{"compound": "low-density amorphous InGaZnO4 (4.75 g/cm³)", "system": "Ga atom (bonded to 4 O at 1.82 to 1.90 Å), pristine, quenched model 8", "method": "r²SCAN with semicore states", "remark": "such values missed their lab check; a learned potential made the glass", "⁷¹Ga quadrupolar coupling constant C_Q [MHz]": -20.9}